crystal & space group & case & functional & dispersion-uncorrected HSE06 lattice energy [kJ/mol] \\
\hline
phosphorus heptasulfide & P2$_1$/c & scheme: MBD, parts: molecules & HSE06 without dispersion (on r²SCAN+rVV10's structures) & -1.1 \\